With r2SCAN, we obtain for O4RhTa (space group Pna2_1) a magnetic moment of 0.00 Bohr magnetons per atom.